First-principles data

Within r²SCAN, HfCuSi in Pnma is found to have a shear modulus of elasticity of 95 GPa and an E of 239 GPa.

Y2Fe2GaGe2Si in P1 was studied in r²SCAN, where its shear modulus of elasticity equals 59 GPa and its E equals 148 GPa.